Pb7Se3Te4 in R-3m, +1.6% uniaxial strain along [0001]
functional: r2SCAN
effective mass of electrons: 0.15 m_0

K3AlF6 in I4/mmm
functional: rSCAN
effective mass of electrons: 0.60 m_0

Mg2Zn3SSe4 in R3m
functional: r2SCAN
effective mass of electrons: 0.18 m_0

Ge4SeTe3 in Pm, +1.6% uniaxial strain along [100]
functional: r2SCAN+rVV10
remark: doubtful: the gap is so narrow that the bands may be inverted
effective mass of electrons: 0.30 m_0

Ba4SnGe3O12 in P1, +1% biaxial strain in the (001) plane
functional: PBEsol
effective mass of electrons: 0.52 m_0

C8H20Cl4Se2Sn in P2_1/c, at 1 GPa
functional: HSE06+D3(BJ)
effective mass of electrons: 1.79 m_0

Sr4Sb2Se in I4/mmm
functional: SCAN
effective mass of electrons: 0.15 m_0

YCuSTe in P21/c, +2.25% shear strain between [010] and [100]
functional: HSE06
effective mass of electrons: 0.50 m_0